compound & system & method & remark & nuclear quadrupole coupling constant C_Q of ⁶⁷Zn [MHz] \\
\hline
underdense amorphous InGaZnO$_{4}$ of density 4.75 g/cm³ & Zn atom (bonded to 4 O at 1.91 to 2.32 Å), pristine, quenched model 3 & HSE06 on r2SCAN geometries & such values missed their lab check; a learned potential made the glass & 35.5 \\